Within HSE06+SOC, triclinic WSrON₂ in P1, No. 1 is found to have an undoped electrical conductivity over relaxation time along the best-conducting direction at 900 K of 0.0031 ×10¹⁸ per Ω m s, an undoped conductivity-to-relaxation-time ratio in the second most conductive principal direction at 900 K of 0.0021 ×10¹⁸ per Ω m s and a σ/τ (no doping, third principal direction, T = 900 K) of 0.0010 ×10¹⁸ per Ω m s.
orthorhombic GaCdON in Pca2₁, No. 29 was studied in HSE06, where its ion-clamped dielectric constant equals 4.93, its n equals 2.22, its n_max − n_min equals 0.012, its normal-incidence reflectance below the band gap equals 0.143 and its electronic polarizability equals 7.26 Å³ per formula unit.